We ran r2SCAN meta-GGA on Cu₂SeCl₂ (space group C2/c) and found that its states at the Fermi level per eV per atom of its element (Cu 3d) is 0.48, its states at the Fermi level per eV per atom of its element (Se 4p) is 1.02 and its states at the Fermi level per eV per atom of its element (Cl 3p) is 0.23.
When Ca₃Y₃ScSe₈ (space group R-3m) is calculated with r2SCAN+rVV10, the formation energy is -2.2 eV/atom.